Simulation summary

| crystal | symmetry | system | functional | remark | cell volume per atom [A^3/atom] |
|---|---|---|---|---|---|
| NbMoIr2Co4 | Pm | superlattice with a 1 + 1 repeat | SevenNet-0 (machine-learned potential) | - | 13 |
| ZnCdTaN3 | Cm | superlattice with a 1 + 1 repeat | PBEsol | - | 14 |
| SrSe2Te | P-42_1m | - | HSE06 | - | 28 |
| Sc2Co3Ir3B4 | P6/mmm | 2 + 2 superlattice | PBEsol | - | 12 |
| LiNbRuPb | F-43m | - | r²SCAN | - | 16 |
| LaYOs4 | F-43m | superlattice with a 1 + 1 repeat | HSE06 | - | 18 |
| TaPdPtNi | P4/mmm | superlattice with a 2 + 2 repeat | PBEsol | - | 14 |
| LuGe (lutetium monogermanide) | Cmcm | - | SevenNet-0 (machine-learned potential) | - | 21 |
| Ti3Pb | Pm-3n | - | r2SCAN+rVV10 | doubtful: the cells may be in different spin or electronic states, so their differences needn't come from the stated change | 19 |
| YErPd2As2P2 | P4mm | superlattice with a 1 + 1 repeat | PBEsol+U | - | 18 |
| ordered Hf0.5Ti0.5S2 | P-3m1 | superlattice with a 2 + 2 repeat | rVV10 | - | 21 |
| MoRh | P4/mmm | - | SevenNet-l3i5 (machine-learned potential) | - | 15 |
| AuIn4Sb | R-3m | - | PET-OMat-S (machine-learned potential) | - | 29 |
| HfTiRhAu3 | P4mm | 2 + 2 superlattice | PET-OMat-S (machine-learned potential) | - | 17 |
| CaLaCu2Ge4 | Amm2 | - | PET-OMat-S (machine-learned potential) | - | 20 |
| CrRuFeGa | F-43m | - | N12 | - | 12 |